Computed values

Within MS-B86bl, a (010)-cut slab of CaZr5N6 (about 15 Å thick ({110} on the underlying cubic axes), with As for the outermost N) is found to have a work function of 4.32 eV. The (110) surface of Fe4Al3Si (space group P4/mmm) (7.9 Å film) was studied in DFT (PBEsol), where its work function equals 4.77 eV. the Nb3W2Mo4(10-10) surface (space group P-3m1) (15.5 Å film) was studied in r2SCAN meta-GGA, where its work function equals 3.90 eV. the TaNbVW(110) surface (space group F-43m) (9.0 Å film) was studied in r2SCAN meta-GGA, where its work function equals 4.71 eV. The (110) surface of PtPd8As2 (space group C2/m) (3.8 Å film) was studied in HSE06 hybrid DFT, where its work function equals 4.77 eV. the Nb3Cr(110) surface (space group Fm-3m) (11.2 Å film) was studied in SOGGA, where its work function equals 4.56 eV. Within HSE03, the TaCo3(0001) surface (space group P6_3/mmc) (8.2 Å film) is found to have a work function of 4.67 eV. Within r2SCAN meta-GGA, a (010)-cut slab of TiRh2 (about 12 Å thick) is found to have a work function of 4.91 eV. A (10-10) film of Cu2Al (about 11 Å thick ({211} on the underlying cubic axes), with Pt for the outermost Al) was studied in r2SCAN meta-GGA, where its work function equals 4.92 eV. the FeCo5Ga6(001) surface (space group Immm) (6.0 Å film) was studied in HSE06 hybrid DFT (remark: doubtful), where its work function equals 4.58 eV. Within r²SCAN+SOC, the Zr6IrCu5(010) surface (space group Cmmm) (13.6 Å film) is found to have a work function of 3.71 eV. A (100)-cut slab of Ta2WTiC4 (about 9 Å thick, with Hf for the outermost Ti) was studied in MS-B86bl, where its work function equals 3.24 eV.